First-principles data

compound	system	theory	remark	ΔE‡ relative to the adsorbed reactants [eV]	saddle-point energy relative to the separated-reactant asymptote [eV]	reverse barrier from the adsorbed products [eV]	overall barrier height (greatest energy of any state above any preceding one, desorption steps included) [eV]
OH-functionalized amorphous SiO₂ at 4.1 OH/nm²	etch step (*O)SiF3 + PF3(g) → *OPF2 + SiF4(g) (PF3 breaking the last Si-O back bond; once the site has reacted with 2 HF), at the Si that starts bonded to F at 1.56, F at 1.57, F at 1.57 and O at 1.60 Å, whose 1.60 Å bond breaks, 1.45 nm² cell	HSE06-D3(BJ)//r2SCAN+rVV10 with a ωB97M-V cluster correction	r2SCAN+rVV10 missed its lab check on barriers; a higher saddle may lie on the way; one patch of a glass that a learned potential made; one site of one small amorphous model; the surface is metastable, as it has a lower form	1.80	1.46	1.34	1.80